First-principles data

We ran RPBE ΔSCF on r2SCAN+rVV10 geometries on a surface Au atom (bonded to 9 Au, and to C of the adsorbate; 0.2 Å above the adsorbate-free surface's top heavy atom) beside the adsorbed product of the step AlMe3 → AlMe2* + Me* on adsorbate-free Au(111) (coverage 0.86 per nm²) (remark: its lab check passed, but had no case like this; the real surface's full reconstruction is left out; the product may have lower forms) and found that its EB(Au 4f7/2) (EF = 0, calibrated to one experimental line) is 83.92 eV and its Au 4f7/2 binding energy shift relative to the substrate peak is -0.02 eV.